Computed values

amorphous Si3N4 film surface with NH2 and NH site densities of 4.3 and 4.3 nm⁻², respectively, reaction N-H* + Ru(EtCp)(dmpd) → N-Ru(dmpd)* + EtCpH (Ru(EtCp)(dmpd) = (2,4-dimethylpentadienyl)(ethylcyclopentadienyl)ruthenium) at a full inhibitor layer of acetylacetone (enol) (bound by Hacac + NH2* → C5H7O2* + NH3; 3.4 per nm²), less one molecule per cell,, 1.16 nm² surface unit cell / rev-vdW-DF2//r²SCAN+rVV10 (remark: not checked against measurements; its edge-sharing tetrahedra may be unusually reactive; one patch of a glass that a learned potential made; the slab has a lower form) / ΔE_rxn (separated reactants → separated products): 2.37 eV